Computed values

ErZnPb (F-43m) was studied in SevenNet-l3i5 (machine-learned potential) (remark: not the ground state), where its shear modulus (Hill average) equals 18.24 GPa, its Young's modulus (Hill average) equals 50.07 GPa, its elastic constant C11 equals 106.4 GPa, its elastic constant C12 equals 44.69 GPa and its elastic constant C44 equals 12.65 GPa. EuYbMg4Bi4 (C2/m) was studied in SevenNet-0 (machine-learned potential), where its shear modulus (Hill average) equals 10.14 GPa and its Young's modulus (Hill average) equals 27.36 GPa. KLaSn2O6 (Pmm2) was studied in r2SCAN, where its shear modulus (Hill average) equals 95.09 GPa, its Young's modulus (Hill average) equals 240.0 GPa, its Poisson's ratio (Hill average) equals 0.262, its longitudinal speed of sound in a polycrystal equals 6.814 km/s and its transverse speed of sound in a polycrystal equals 3.870 km/s. zinc-blende GaP (F-43m) was studied in PBE, where its shear modulus (Hill average) equals 51.55 GPa, its Young's modulus (Hill average) equals 126.0 GPa, its elastic constant C11 equals 124.5 GPa, its elastic constant C12 equals 51.32 GPa and its elastic constant C44 equals 64.90 GPa. In experiments on GaP (F-43m), the shear modulus is 56.5 GPa, the Young's modulus is 140 GPa, the C11 is 141.2 GPa (zincblende, single crystal, 300 K, n-type, 1-8e16 cm-3), the C12 is 62.03 GPa (zinc blende, 300 K) and the C44 is 70 GPa.